Calculations on Ta3W2Ru (P4/mmm) with r²SCAN yield an intraband plasma frequency of 5.04 eV, an rms band velocity at the Fermi level of 5.90 ×10⁵ m/s, a product of electrical resistivity ρ and carrier mean free path λ of 12.6 ×10⁻¹⁶ Ω m², a lowest Drude plasma frequency of 4.49 eV, a maximum Drude plasma frequency of 5.30 eV and a ρλ product along the best axis of 11.6 ×10⁻¹⁶ Ω m².

With r²SCAN, we obtain for La6Rh2C (P21/c) an intraband plasma frequency of 1.68 eV, an rms band velocity at the Fermi level of 1.68 ×10⁵ m/s, a product of electrical resistivity ρ and carrier mean free path λ of 31.4 ×10⁻¹⁶ Ω m², a lowest Drude plasma frequency of 1.59 eV, a maximum Drude plasma frequency of 1.78 eV and a ρλ product along the best axis of 28.9 ×10⁻¹⁶ Ω m².

Calculations on YNi5P2 (Immm) with r²SCAN yield an intraband plasma frequency of 3.16 eV, an rms band velocity at the Fermi level of 2.59 ×10⁵ m/s, a product of electrical resistivity ρ and carrier mean free path λ of 14.8 ×10⁻¹⁶ Ω m², a lowest Drude plasma frequency of 2.88 eV, a maximum Drude plasma frequency of 3.45 eV and a ρλ product along the best axis of 12.9 ×10⁻¹⁶ Ω m².

With r²SCAN, we obtain for NbAuZn4 (P6/mmm) an intraband plasma frequency of 4.57 eV, an rms band velocity at the Fermi level of 5.93 ×10⁵ m/s, a product of electrical resistivity ρ and carrier mean free path λ of 14.4 ×10⁻¹⁶ Ω m², a lowest Drude plasma frequency of 3.86 eV, a maximum Drude plasma frequency of 5.74 eV and a ρλ product along the best axis of 9.18 ×10⁻¹⁶ Ω m².

With r²SCAN, we obtain for Ca2Rh3Cu (R-3m) an intraband plasma frequency of 3.49 eV, an rms band velocity at the Fermi level of 3.49 ×10⁵ m/s, a product of electrical resistivity ρ and carrier mean free path λ of 16.3 ×10⁻¹⁶ Ω m², a lowest Drude plasma frequency of 1.33 eV, a maximum Drude plasma frequency of 4.17 eV and a ρλ product along the best axis of 11.7 ×10⁻¹⁶ Ω m².

Calculations on BaSn4Bi (Immm) with r²SCAN yield an intraband plasma frequency of 6.03 eV, an rms band velocity at the Fermi level of 9.64 ×10⁵ m/s, a product of electrical resistivity ρ and carrier mean free path λ of 14.2 ×10⁻¹⁶ Ω m², a lowest Drude plasma frequency of 3.71 eV, a maximum Drude plasma frequency of 7.59 eV and a ρλ product along the best axis of 9.22 ×10⁻¹⁶ Ω m².

With r²SCAN, we obtain for Ba2Fe2N3 (Cmce) an intraband plasma frequency of 2.17 eV, an rms band velocity at the Fermi level of 3.24 ×10⁵ m/s, a product of electrical resistivity ρ and carrier mean free path λ of 34.3 ×10⁻¹⁶ Ω m², a lowest Drude plasma frequency of 1.01 eV, a maximum Drude plasma frequency of 2.90 eV and a ρλ product along the best axis of 19.8 ×10⁻¹⁶ Ω m².

Calculations on ThIr2 (Fd-3m) with r²SCAN yield an intraband plasma frequency of 4.13 eV, an rms band velocity at the Fermi level of 3.35 ×10⁵ m/s and a product of electrical resistivity ρ and carrier mean free path λ of 10.4 ×10⁻¹⁶ Ω m².

With r²SCAN, we obtain for Zr6SnBi2 (P-62m) an intraband plasma frequency of 1.62 eV, an rms band velocity at the Fermi level of 3.08 ×10⁵ m/s, a product of electrical resistivity ρ and carrier mean free path λ of 59.8 ×10⁻¹⁶ Ω m², a lowest Drude plasma frequency of 1.60 eV, a maximum Drude plasma frequency of 1.66 eV and a ρλ product along the best axis of 55.9 ×10⁻¹⁶ Ω m².

With r²SCAN, we obtain for La3InAl2 (P-3m1) an intraband plasma frequency of 2.97 eV, an rms band velocity at the Fermi level of 5.74 ×10⁵ m/s, a product of electrical resistivity ρ and carrier mean free path λ of 37.4 ×10⁻¹⁶ Ω m², a lowest Drude plasma frequency of 2.54 eV, a maximum Drude plasma frequency of 3.16 eV and a ρλ product along the best axis of 32.0 ×10⁻¹⁶ Ω m².

With r2SCAN+rVV10, we obtain for ordered Sr0.5Ca0.5As (P-62m) an intraband plasma frequency of 0.27 eV, an rms band velocity at the Fermi level of 2.42 ×10⁵ m/s, a lowest Drude plasma frequency of 0.14 eV, a maximum Drude plasma frequency of 0.42 eV and a ρλ product along the best axis of 914 ×10⁻¹⁶ Ω m².

Calculations on 4H-Ag with r²SCAN yield an intraband plasma frequency of 8.98 eV, an rms band velocity at the Fermi level of 14.2 ×10⁵ m/s, a product of electrical resistivity ρ and carrier mean free path λ of 8.84 ×10⁻¹⁶ Ω m², a lowest Drude plasma frequency of 8.61 eV, a maximum Drude plasma frequency of 9.16 eV and a ρλ product along the best axis of 8.32 ×10⁻¹⁶ Ω m². Experimentally, Ag (Fm-3m) has a plasma energy of 9.1 eV (Drude model parameter).

With r²SCAN, we obtain for ZrTi2 (Cmcm) an intraband plasma frequency of 2.44 eV, an rms band velocity at the Fermi level of 2.26 ×10⁵ m/s, a product of electrical resistivity ρ and carrier mean free path λ of 20.0 ×10⁻¹⁶ Ω m², a lowest Drude plasma frequency of 2.33 eV, a maximum Drude plasma frequency of 2.54 eV and a ρλ product along the best axis of 19.5 ×10⁻¹⁶ Ω m².

With r²SCAN, we obtain for Co2Te3 (R-3c) an intraband plasma frequency of 2.68 eV, an rms band velocity at the Fermi level of 4.56 ×10⁵ m/s, a product of electrical resistivity ρ and carrier mean free path λ of 35.8 ×10⁻¹⁶ Ω m², a lowest Drude plasma frequency of 2.36 eV, a maximum Drude plasma frequency of 3.21 eV and a ρλ product along the best axis of 28.1 ×10⁻¹⁶ Ω m².

With r²SCAN, we obtain for BaIrGe (P213) an intraband plasma frequency of 2.86 eV, an rms band velocity at the Fermi level of 3.18 ×10⁵ m/s and a product of electrical resistivity ρ and carrier mean free path λ of 22.1 ×10⁻¹⁶ Ω m².

Calculations on Li23Sr6 (Fm-3m) with r²SCAN yield an intraband plasma frequency of 3.83 eV, an rms band velocity at the Fermi level of 5.16 ×10⁵ m/s and a product of electrical resistivity ρ and carrier mean free path λ of 18.4 ×10⁻¹⁶ Ω m².

With r²SCAN, we obtain for Ti6AsN4 (Cmcm) an intraband plasma frequency of 2.84 eV, an rms band velocity at the Fermi level of 2.66 ×10⁵ m/s, a product of electrical resistivity ρ and carrier mean free path λ of 17.8 ×10⁻¹⁶ Ω m², a lowest Drude plasma frequency of 2.46 eV, a maximum Drude plasma frequency of 3.07 eV and a ρλ product along the best axis of 14.8 ×10⁻¹⁶ Ω m².

Calculations on Mg2Fe3Ge (P63/mmc) with r²SCAN yield an intraband plasma frequency of 1.39 eV, an rms band velocity at the Fermi level of 1.47 ×10⁵ m/s, a product of electrical resistivity ρ and carrier mean free path λ of 40.6 ×10⁻¹⁶ Ω m², a lowest Drude plasma frequency of 1.23 eV, a maximum Drude plasma frequency of 1.46 eV and a ρλ product along the best axis of 36.1 ×10⁻¹⁶ Ω m².

Calculations on FeCo2GaN (P4/mmm) with r²SCAN yield an intraband plasma frequency of 2.70 eV, an rms band velocity at the Fermi level of 2.79 ×10⁵ m/s, a product of electrical resistivity ρ and carrier mean free path λ of 19.9 ×10⁻¹⁶ Ω m², a lowest Drude plasma frequency of 2.67 eV, a maximum Drude plasma frequency of 2.71 eV and a ρλ product along the best axis of 19.6 ×10⁻¹⁶ Ω m².

With r2SCAN+rVV10, we obtain for La3IrAs (Cmcm) an intraband plasma frequency of 2.40 eV, an rms band velocity at the Fermi level of 3.01 ×10⁵ m/s, a product of electrical resistivity ρ and carrier mean free path λ of 28.0 ×10⁻¹⁶ Ω m², a lowest Drude plasma frequency of 2.03 eV, a maximum Drude plasma frequency of 2.82 eV and a ρλ product along the best axis of 21.5 ×10⁻¹⁶ Ω m².

With r²SCAN, we obtain for NdNiAl4 (Cmcm) an intraband plasma frequency of 4.18 eV, an rms band velocity at the Fermi level of 5.89 ×10⁵ m/s, a product of electrical resistivity ρ and carrier mean free path λ of 18.1 ×10⁻¹⁶ Ω m², a lowest Drude plasma frequency of 3.17 eV, a maximum Drude plasma frequency of 4.92 eV and a ρλ product along the best axis of 13.0 ×10⁻¹⁶ Ω m².

Calculations on MgIrCu (Imma) with r²SCAN yield an intraband plasma frequency of 4.58 eV, an rms band velocity at the Fermi level of 4.92 ×10⁵ m/s, a product of electrical resistivity ρ and carrier mean free path λ of 12.4 ×10⁻¹⁶ Ω m², a lowest Drude plasma frequency of 3.63 eV, a maximum Drude plasma frequency of 5.60 eV and a ρλ product along the best axis of 9.05 ×10⁻¹⁶ Ω m².

Calculations on Ni3Pt4Zn (I4/mmm) with r²SCAN yield an intraband plasma frequency of 5.18 eV, an rms band velocity at the Fermi level of 4.32 ×10⁵ m/s, a product of electrical resistivity ρ and carrier mean free path λ of 9.80 ×10⁻¹⁶ Ω m², a lowest Drude plasma frequency of 4.64 eV, a maximum Drude plasma frequency of 5.43 eV and a ρλ product along the best axis of 8.83 ×10⁻¹⁶ Ω m².

With r²SCAN, we obtain for Pt12In3Ge (P4/mmm) an intraband plasma frequency of 3.46 eV, an rms band velocity at the Fermi level of 3.22 ×10⁵ m/s, a product of electrical resistivity ρ and carrier mean free path λ of 14.4 ×10⁻¹⁶ Ω m², a lowest Drude plasma frequency of 3.03 eV, a maximum Drude plasma frequency of 3.65 eV and a ρλ product along the best axis of 13.1 ×10⁻¹⁶ Ω m².

Calculations on Ag2TaSe4 (P-42m) with r2SCAN+rVV10 yield an intraband plasma frequency of 2.06 eV, an rms band velocity at the Fermi level of 2.41 ×10⁵ m/s, a product of electrical resistivity ρ and carrier mean free path λ of 29.9 ×10⁻¹⁶ Ω m², a lowest Drude plasma frequency of 2.05 eV, a maximum Drude plasma frequency of 2.07 eV and a ρλ product along the best axis of 27.0 ×10⁻¹⁶ Ω m².

Calculations on Sr2PtCu3Ga4 (P-4m2) with r²SCAN yield an intraband plasma frequency of 5.26 eV, an rms band velocity at the Fermi level of 6.69 ×10⁵ m/s, a product of electrical resistivity ρ and carrier mean free path λ of 12.5 ×10⁻¹⁶ Ω m², a lowest Drude plasma frequency of 3.60 eV, a maximum Drude plasma frequency of 5.91 eV and a ρλ product along the best axis of 9.70 ×10⁻¹⁶ Ω m².

Calculations on Nb3Ir2Se10 (P-1) with r2SCAN+rVV10 yield an intraband plasma frequency of 1.39 eV, an rms band velocity at the Fermi level of 2.47 ×10⁵ m/s, a product of electrical resistivity ρ and carrier mean free path λ of 67.0 ×10⁻¹⁶ Ω m², a lowest Drude plasma frequency of 0.46 eV, a maximum Drude plasma frequency of 1.89 eV and a ρλ product along the best axis of 41.2 ×10⁻¹⁶ Ω m².

Calculations on La2PtSi (Amm2) with r²SCAN yield an intraband plasma frequency of 2.56 eV, an rms band velocity at the Fermi level of 3.88 ×10⁵ m/s, a product of electrical resistivity ρ and carrier mean free path λ of 32.7 ×10⁻¹⁶ Ω m², a lowest Drude plasma frequency of 2.08 eV, a maximum Drude plasma frequency of 3.12 eV and a ρλ product along the best axis of 24.5 ×10⁻¹⁶ Ω m².

Calculations on ScPd2Al (P63/mmc) with r²SCAN yield an intraband plasma frequency of 4.96 eV, an rms band velocity at the Fermi level of 4.87 ×10⁵ m/s, a product of electrical resistivity ρ and carrier mean free path λ of 10.8 ×10⁻¹⁶ Ω m², a lowest Drude plasma frequency of 3.92 eV, a maximum Drude plasma frequency of 5.41 eV and a ρλ product along the best axis of 9.32 ×10⁻¹⁶ Ω m².

With r²SCAN, we obtain for NbV4Ga (Cmmm) an intraband plasma frequency of 2.38 eV, an rms band velocity at the Fermi level of 1.96 ×10⁵ m/s, a product of electrical resistivity ρ and carrier mean free path λ of 19.1 ×10⁻¹⁶ Ω m², a lowest Drude plasma frequency of 2.15 eV, a maximum Drude plasma frequency of 2.52 eV and a ρλ product along the best axis of 16.4 ×10⁻¹⁶ Ω m².

With r²SCAN, we obtain for HfZr (P-6m2) an intraband plasma frequency of 3.93 eV, an rms band velocity at the Fermi level of 4.57 ×10⁵ m/s, a product of electrical resistivity ρ and carrier mean free path λ of 15.3 ×10⁻¹⁶ Ω m², a lowest Drude plasma frequency of 3.80 eV, a maximum Drude plasma frequency of 4.00 eV and a ρλ product along the best axis of 14.7 ×10⁻¹⁶ Ω m².

Calculations on Zr4PN2S (P-6m2) with r²SCAN yield an intraband plasma frequency of 4.47 eV, an rms band velocity at the Fermi level of 5.43 ×10⁵ m/s, a product of electrical resistivity ρ and carrier mean free path λ of 14.3 ×10⁻¹⁶ Ω m², a lowest Drude plasma frequency of 3.43 eV, a maximum Drude plasma frequency of 4.91 eV and a ρλ product along the best axis of 11.9 ×10⁻¹⁶ Ω m².